Ta2BN [Cmcm, no. 63]; r2SCAN, with independent particles; 193 nm k value of the film 1.92; film refractive index at 193 nm 2.31; thickness giving an optical density (OD) of 3 at a wavelength of 193 nm 54 nm
Ta2Cu4Ag2TeSe7 [Cm, no. 8]; r2SCAN+rVV10 with the gap of HSE06, with independent particles; 193 nm k value of the film 1.27; film refractive index at 193 nm 2.28
Mn3Ta2Ge [P63/mmc, no. 194]; r2SCAN, with independent particles; 193 nm k value of the film 2.34; film refractive index at 193 nm 1.60; thickness giving an optical density (OD) of 3 at a wavelength of 193 nm 46 nm
Sr3Ca2Ge2N6 [C2/m]; r2SCAN with the gap of HSE06, with independent particles; 193 nm k value of the film 1.23; film refractive index at 193 nm 2.28
GaMoO2 [P2/c]; r2SCAN, with independent particles; 193 nm k value of the film 0.97; film refractive index at 193 nm 2.27; thickness giving an optical density (OD) of 3 at a wavelength of 193 nm 107 nm
Zn2CdO3 [Cc, no. 9]; r2SCAN with the gap of HSE06, with independent particles; 193 nm k value of the film 0.40; film refractive index at 193 nm 1.93
Pd2Y2O7 [Fd-3m, no. 227]; r2SCAN with the gap of HSE06, with independent particles; 193 nm k value of the film 1.56; film refractive index at 193 nm 1.30
BiNaO2 [C2/c, no. 15]; r2SCAN+rVV10 with the gap of HSE06, with independent particles; 193 nm k value of the film 1.43; film refractive index at 193 nm 2.07
Cs4PrDy2BiSeS7 [Cm]; r2SCAN with the gap of HSE06, with independent particles; 193 nm k value of the film 1.17; film refractive index at 193 nm 2.21
SrHoNiH5 [Pbcm]; r2SCAN with the gap of HSE06, with independent particles; 193 nm k value of the film 1.31; film refractive index at 193 nm 2.06
TaTiAlO6 [P42nm, no. 102]; r2SCAN with the gap of HSE06, with independent particles; 193 nm k value of the film 0.88; film refractive index at 193 nm 2.33
NbTa2Ti4Al3O20 [Cm, no. 8]; r2SCAN with the gap of HSE06, with independent particles; 193 nm k value of the film 1.18; film refractive index at 193 nm 2.18
VNbO2 [R-3m, no. 166]; r2SCAN, with independent particles; 193 nm k value of the film 1.51; film refractive index at 193 nm 1.62; thickness giving an optical density (OD) of 3 at a wavelength of 193 nm 71 nm
In4GaN5 [P21]; r2SCAN with the gap of HSE06, with independent particles; 193 nm k value of the film 1.25; film refractive index at 193 nm 2.25
rocksalt manganous sulfide; r2SCAN with the gap of HSE06, with independent particles; 193 nm k value of the film 1.49; film refractive index at 193 nm 2.34
ReBa2LiN4 [P21/m, no. 11]; r2SCAN with the gap of HSE06, with independent particles; 193 nm k value of the film 1.04; film refractive index at 193 nm 2.28